| Formula | Space group | Case | Theory | Remark | Electron work function [eV] |
|---|---|---|---|---|---|
| tetragonal ordered Ba0.5Sr0.5Si2 | No. 119 | (100) face, 4.5-Å-thick slab | PBEsol | doubtful | 2.57 |